{"formula": "ordered SrSe0.5S0.5", "sg": "P4/mmm, no. 123", "xc": "DFT-r2SCAN", "mass density [g cm⁻³]": 4.055, "mean NN distance [angstrom]": 3.083, "average distance from S to its 6 nearest neighbors [angstrom]": 3.083, "average distance from Se to its 6 nearest neighbors [angstrom]": 3.083}
{"formula": "Ag2SiSTe2", "sg": "Cmc21, no. 36", "xc": "DFT-r2SCAN", "mass density [g cm⁻³]": 5.459, "mean NN distance [angstrom]": 2.419, "lattice constant a [angstrom]": 13.15, "lattice parameter b [angstrom]": 7.383, "c lattice constant [angstrom]": 6.655, "⟨dNN⟩ (Si site, 4-fold coordination) [angstrom]": 2.366}
{"formula": "TiMo3C2N2", "sg": "P-3m1", "xc": "DFT-PBEsol", "mass density [g cm⁻³]": 8.053, "mean NN distance [angstrom]": 2.156, "lattice constant a [angstrom]": 2.875, "c lattice constant [angstrom]": 11.17, "⟨dNN⟩ (Ti site, 6-fold coordination) [angstrom]": 2.191}
{"formula": "In3GaAlN5", "sg": "R3m, no. 160", "xc": "DFT-r2SCAN", "mass density [g cm⁻³]": 6.210, "mean NN distance [angstrom]": 2.007, "lattice constant a [angstrom]": 3.369, "c lattice constant [angstrom]": 41.72, "⟨dNN⟩ (N site, 4-fold coordination) [angstrom]": 2.074}
{"formula": "cubic perovskite barium metasilicate", "sg": "Pm-3m, no. 221", "xc": "DFT-HSE06", "mass density [g cm⁻³]": 6.590, "mean NN distance [angstrom]": 2.044, "lattice constant a [angstrom]": 3.775, "⟨dNN⟩ (Ba site, 12-fold coordination) [angstrom]": 2.669, "experiment": "BaSiO3 (orthorhombic, P212121): density = 4.399 g/cm³ (298 K)"}
{"formula": "LaAgGa2Al", "sg": "Imm2, no. 44", "xc": "DFT-r2SCAN", "mass density [g cm⁻³]": 6.639, "mean NN distance [angstrom]": 2.702, "lattice constant a [angstrom]": 4.300, "lattice parameter b [angstrom]": 4.337, "c lattice constant [angstrom]": 11.08, "⟨dNN⟩ (Ag site, 5-fold coordination) [angstrom]": 2.578}
{"formula": "strontium titanium oxide", "sg": "R-3, no. 148", "xc": "DFT-HSE06", "mass density [g cm⁻³]": 4.612, "mean NN distance [angstrom]": 1.997, "lattice constant a [angstrom]": 5.366, "c lattice constant [angstrom]": 15.90, "⟨dNN⟩ (Sr site, 6-fold coordination) [angstrom]": 2.515, "experiment": "SrTiO3 (cubic, Pm-3m): density = 5.1 g/cm³ (298 K)"}
{"formula": "Ta4GaZnC2", "sg": "P-6m2, no. 187", "xc": "DFT-r2SCAN", "mass density [g cm⁻³]": 12.89, "mean NN distance [angstrom]": 2.330, "lattice constant a [angstrom]": 3.111, "c lattice constant [angstrom]": 13.57, "⟨dNN⟩ (Zn site, 12-fold coordination) [angstrom]": 2.972}
{"formula": "BiAlSe3", "sg": "R3m, no. 160", "xc": "r2SCAN+D3(BJ)", "mass density [g cm⁻³]": 6.321, "mean NN distance [angstrom]": 2.671, "lattice constant a [angstrom]": 3.864, "c lattice constant [angstrom]": 28.83, "⟨dNN⟩ (Al site, 6-fold coordination) [angstrom]": 2.630}
{"formula": "ordered In0.25Al0.75S", "sg": "P63mc, no. 186", "xc": "r2SCAN+D3(BJ)", "mass density [g cm⁻³]": 2.955, "mean NN distance [angstrom]": 2.362, "lattice constant a [angstrom]": 3.629, "c lattice constant [angstrom]": 31.93, "⟨dNN⟩ (S site, 3-fold coordination) [angstrom]": 2.362}
{"formula": "TaBS", "sg": "R-3m, no. 166", "xc": "r2SCAN+D3(BJ)", "mass density [g cm⁻³]": 8.938, "mean NN distance [angstrom]": 2.236, "lattice constant a [angstrom]": 3.190, "c lattice constant [angstrom]": 28.32, "⟨dNN⟩ (S site, 3-fold coordination) [angstrom]": 2.455}
{"formula": "MgScTi", "sg": "I4mm, no. 107", "xc": "DFT-r2SCAN", "mass density [g cm⁻³]": 3.061, "mean NN distance [angstrom]": 2.996, "lattice constant a [angstrom]": 3.131, "c lattice constant [angstrom]": 12.96, "⟨dNN⟩ (Ti site, 12-fold coordination) [angstrom]": 3.052}
{"formula": "TaPtZn2", "sg": "P4mm, no. 99", "xc": "DFT-r2SCAN", "mass density [g cm⁻³]": 14.07, "mean NN distance [angstrom]": 2.683, "lattice constant a [angstrom]": 2.857, "c lattice constant [angstrom]": 7.329, "⟨dNN⟩ (Pt site, 12-fold coordination) [angstrom]": 2.786}
{"formula": "Rb2Ga2SeTe3", "sg": "C2, no. 5", "xc": "DFT-r2SCAN", "mass density [g cm⁻³]": 4.431, "mean NN distance [angstrom]": 2.760, "lattice constant a [angstrom]": 11.83, "lattice parameter b [angstrom]": 7.979, "c lattice constant [angstrom]": 7.827, "lattice angle β of the conventional cell [°]": 128.4}
{"formula": "ScRh2Ni", "sg": "P4/mmm, no. 123", "xc": "DFT-r2SCAN", "mass density [g cm⁻³]": 9.167, "mean NN distance [angstrom]": 2.680, "lattice constant a [angstrom]": 3.911, "c lattice constant [angstrom]": 3.664, "⟨dNN⟩ (Ni site, 12-fold coordination) [angstrom]": 2.708}
{"formula": "Ti2MoGa", "sg": "Fm-3m, no. 225", "xc": "DFT-r2SCAN", "mass density [g cm⁻³]": 6.944, "mean NN distance [angstrom]": 2.728, "lattice constant a [angstrom]": 6.300, "⟨dNN⟩ (Ga site, 8-fold coordination) [angstrom]": 2.728}
{"formula": "Hf3VC4", "sg": "Pm-3m", "xc": "DFT-r2SCAN", "mass density [g cm⁻³]": 11.27, "mean NN distance [angstrom]": 2.269, "lattice constant a [angstrom]": 4.539, "⟨dNN⟩ (V site, 6-fold coordination) [angstrom]": 2.269}
{"formula": "Ba2H2O2ClBr", "sg": "P3m1, no. 156", "xc": "DFT-HSE06", "mass density [g cm⁻³]": 3.814, "mean NN distance [angstrom]": 1.916, "lattice constant a [angstrom]": 4.468, "c lattice constant [angstrom]": 10.68, "⟨dNN⟩ (Ba site, 3-fold coordination) [angstrom]": 2.662}
{"formula": "magnesium gallium selenide", "sg": "I-42m, no. 121", "xc": "DFT-r2SCAN", "mass density [g cm⁻³]": 4.500, "mean NN distance [angstrom]": 2.451, "lattice constant a [angstrom]": 5.482, "c lattice constant [angstrom]": 11.78, "⟨dNN⟩ (Ga site, 4-fold coordination) [angstrom]": 2.432}
{"formula": "Mg3Zn3GeSe8", "sg": "C2/m, no. 12", "xc": "DFT-r2SCAN", "mass density [g cm⁻³]": 5.189, "mean NN distance [angstrom]": 2.629, "lattice constant a [angstrom]": 10.74, "lattice parameter b [angstrom]": 10.76, "c lattice constant [angstrom]": 7.573, "lattice angle β of the conventional cell [°]": 134.6}
{"formula": "scandium disilicide", "sg": "Cmcm, no. 63", "xc": "DFT-r2SCAN", "mass density [g cm⁻³]": 3.328, "mean NN distance [angstrom]": 2.571, "lattice constant a [angstrom]": 3.744, "lattice parameter b [angstrom]": 14.70, "c lattice constant [angstrom]": 3.668, "⟨dNN⟩ (Sc site, 10-fold coordination) [angstrom]": 2.818}
{"formula": "Ba2Al3GaO8", "sg": "P1, no. 1", "xc": "DFT-PBEsol", "mass density [g cm⁻³]": 4.372, "mean NN distance [angstrom]": 1.890, "lattice constant a [angstrom]": 5.215, "lattice parameter b [angstrom]": 5.244, "c lattice constant [angstrom]": 8.846, "average distance from Al to its 4 nearest neighbors [angstrom]": 1.762}
{"formula": "YRhAl5", "sg": "P4/mmm, no. 123", "xc": "DFT-r2SCAN", "mass density [g cm⁻³]": 4.313, "mean NN distance [angstrom]": 2.658, "lattice constant a [angstrom]": 4.268, "c lattice constant [angstrom]": 6.905, "⟨dNN⟩ (Rh site, 8-fold coordination) [angstrom]": 2.520}
{"formula": "Ru3Ge2", "sg": "P-3m1, no. 164", "xc": "DFT-PBEsol", "mass density [g cm⁻³]": 10.05, "mean NN distance [angstrom]": 2.469, "lattice constant a [angstrom]": 4.085, "c lattice constant [angstrom]": 5.130, "mean radius of the first coordination shell around the ruthenium site [angstrom]": 2.729}